Calculated properties

Formula & Space group & System & Method & Lowest optical phonon at the zone centre (negative if imaginary) [cm⁻¹] \\
\hline
α-dirhodium trioxide & - & +3% biaxial strain in the (0001) plane, other dimensions held & DFT (PBEsol) & 181.2 \\
cubic HgCsCl₃ & Pm-3m, cubic & +1.5% uniaxial strain along [110], other dimensions held & MACE-MPA-0 (machine-learned potential) & 32.59 \\
tetragonal ZrHfMg₂O₆ & P4/mmm, tetragonal & - & DFT (PBEsol) & -255.2 \\
BiSbSe₂Te & - & 2D slab, +3% biaxial strain in its plane & DFT (PBEsol) & 45.84 \\